DFT results

vdW-DF2 gives cubic perovskite thallium manganese chloride an E_f of -1.38 eV atom⁻¹. revPBE predicts that Na2ZnGe2S6 (space group Cc) (remark: it relaxed far from the starting structure) has an E_f of -0.69 eV atom⁻¹. In the lab, FeTiO3 (R-3) shows a formation enthalpy of -1232 kJ/mol (ilmenite, 298 K). RPBE gives ilmenite (iron(II) titanate) an E_f of -2.06 eV atom⁻¹. PBE+D3 predicts that Li2In2SiSe6 (space group Cc, No. 9) has an E_f of -0.74 eV atom⁻¹.